First-principles data

Ru6CoAg in P4/mmm was studied in DFT (PBEsol), where its near-Fermi-level density of states (DOS, window half-width ≈ 0.4 eV) equals 1.280 states/eV per atom. Br_I (site 2 of 3) in Ta₃TeI₇ in P6₃mc (substituted fraction x = 1/28) was studied in r2SCAN+rVV10 (remark: doubtful: it includes the strain energy of another functional's geometry), where its substitution energy E_sub equals -0.59 eV. The (100) face of ZrV₂B₂ in I4/mmm (5.1 Å thin film) was studied in DFT (PBEsol), where its average nearest-neighbour interatomic distance equals 2.098 Å, its slab thickness d between the centres of the outermost atoms equals 3.428 Å and its separation of the closest pair of atoms equals 1.727 Å. V_Sb[0] in Hf₅Co₂Sb in Fmmm (32-atom cell, μ_i = μ_i(pure element)) was studied in MACE-MPA-0 (machine-learned potential), where its defect formation enthalpy ΔH_f equals 3.39 eV. The (010) surface of Mg2PdAu6 in C2/m (5.9 Å film) was studied in DFT (r2SCAN), where its average nearest-neighbour interatomic distance equals 2.748 Å, its slab thickness d between the centres of the outermost atoms equals 3.942 Å and its separation of the closest pair of atoms equals 2.663 Å. Within hybrid DFT (HSE06), the (110) face of HfCu₂In in Fm-3m (4.5 Å thin film) is found to have a near-Fermi-level density of states (DOS, window half-width ≈ 0.2 eV) of 0.502 states/eV per atom. A neutral Pb interstitial in Ca2ZrPbO6 in R3 (40-atom cell, from the pure elements) was studied in hybrid DFT (HSE06), where its defect formation enthalpy ΔH_f equals 4.71 eV. Sb_Ti (site 2 of 2) in D024 TiPd₃ in P6₃/mmc (substituted fraction x = 1/12) was studied in r2SCAN+rVV10, where its substitution energy E_sub equals 1.23 eV. Within r2SCAN+D3(BJ)-ATM, the (100) surface of BiPO4 in Cmcm (10.5 Å film) is found to have a computed lowest direct band-gap energy E_dir of 3.868 eV. Within rev-vdW-DF2, In_Pd (site 2 of 3) in RhPd₃Te₆ in R3 (substituted fraction x = 1/12) (remark: doubtful) is found to have a near-Fermi-level density of states (DOS, window half-width ≈ 0.4 eV) of 0.509 states/eV per atom. Within PBEsol+DMFT, ErNi₃Si₂ in P6/mmm (remark: 4f levels left out) is found to have a computed band gap E_g of 0.00 eV. The (10-10) face of Zr₃Ru₂NiGa₃ in P-62m (6.1 Å thin film) was studied in PET-OMat-S (machine-learned potential), where its surface energy γ equals 1.78 J/m2. Within DFT (PBEsol), Ta₄V₄Fe₃Co in P4/nbm is found to have a near-Fermi-level density of states (DOS, window half-width ≈ 0.4 eV) of 1.242 states/eV per atom and a formation energy referenced to the P4/nbm phases of TaVCo and TaVFe of 0.684 meV atom⁻¹. Within PBEsol+SOC, the (010) face of double perovskite La₂CoPtO₆ (5.8 Å thin film) is found to have a net magnetic moment μ of 0.30 Bohr magnetons per atom. Within rVV10, Se_Te (site 4 of 4) in HfSnTe₄ in Cmc2₁ (substituted fraction x = 1/24) is found to have a substitution energy E_sub of -0.35 eV. Within mBEEF, the (100) face of Co₃Ni in Pmmn (6.0 Å thin film) is found to have a near-Fermi-level density of states (DOS, window half-width ≈ 0.2 eV) of 0.570 states/eV per atom, a spin polarisation of the electronic states near the Fermi level of -55.96 % and a maximum site-projected spin moment of 1.915 Bohr magnetons. Within hybrid DFT (HSE06), the (100) face of Ca₄FeO₅ in I4/m (7.3 Å thin film) is found to have a computed band gap E_g of 1.91 eV. Within DFT (LDA), Cd_Zn (site 1 of 2) in Zn₂In₂S₅ in R3m (substituted fraction x = 1/8) (remark: doubtful: it includes the strain energy of another functional's geometry) is found to have a substitution energy E_sub of 0.60 eV. Within DFT (PBEsol), the (100) face of TiCo₃ in I4/mmm (5.3 Å thin film) is found to have a work function Φ of 4.50 eV. Within DFT (PBEsol), the (110) surface of wolframite-type FeMoO4 in P2/c (10.7 Å film) is found to have an average nearest-neighbour interatomic distance of 1.841 Å, a slab thickness d between the centres of the outermost atoms of 9.631 Å and a separation of the closest pair of atoms of 1.724 Å. A (100) film of LaAg4Al2 (about 10 Å thick (on the ordered crystal's own axes)) was studied in hybrid DFT (HSE06), where its computed band gap E_g equals 0.00 eV. Within DFT (r2SCAN), the (001) surface of Ti3CN2 in Cmcm (8.5 Å film) is found to have a work function Φ of 3.11 eV. The (10-10) surface of Mo2GaC MAX phase in P63/mmc (7.9 Å film) was studied in DFT (PBEsol), where its near-Fermi-level density of states (DOS, window half-width ≈ 0.2 eV) equals 0.821 states/eV per atom. Within PET-MAD-S 1.6 (machine-learned potential), a neutral Al-on-In antisite in In4Ga3AlSe8 in P-42m (32-atom cell, from the pure elements) is found to have a defect formation enthalpy ΔH_f of 0.61 eV. Y_Sr in orthorhombic perovskite SrHfO₃ in Pnma (substituted fraction x = 1/8) was studied in DFT (PBEsol), where its substitution energy E_sub equals 1.18 eV. Sc_Mg[0] in MgScPdNi in F-43m (supercell of 32 atoms) was studied in DFT (r2SCAN), where its average outward displacement of the defect's nearest neighbors equals -0.024 Å and its maximum host-atom displacement Δr_max equals 0.041 Å. Ge₅Sb₃ in Pm-3m was studied in MN15-L (remark: doubtful), where its near-Fermi-level density of states (DOS, window half-width ≈ 0.4 eV) equals 0.472 states/eV per atom. CoTi₂S₄ in C2/m was studied in PBEsol+DMFT, where its max. long-lived d moment (PM state) equals 0.902 Bohr magnetons, its largest equal-time local magnetic moment of any d shell equals 1.583 Bohr magnetons and its effective mass enhancement equals 2.315. MgSc₂N in P6₃/mmc was studied in PET-OMat-S (machine-learned potential), where its Hill shear modulus equals 35.83 GPa, its E_VRH equals 92.54 GPa, its single-crystal elastic constant C11 equals 161.3 GPa, its single-crystal elastic constant C12 equals 57.73 GPa, its single-crystal elastic constant C13 equals 23.90 GPa and its single-crystal elastic constant C33 equals 139.7 GPa. Within MS-PBEl, Ru substituting for Ir (site 2 of 3) in CrIr5 in P4/mmm (1 in 45) (remark: doubtful: it includes the strain energy of another functional's geometry) is found to have a substitution energy E_sub of -0.16 eV. The (100) surface of Cs2MoOBr5 in I4mm (3.7 Å film) was studied in DFT (PBEsol), where its surface energy γ equals 0.11 J/m2. Within DFT (PBEsol), Ge_Ga (site 2 of 2) in In₄Ga₃Sb₇ in I-4m2 (substituted fraction x = 1/6) is found to have a substitution energy E_sub of 0.85 eV.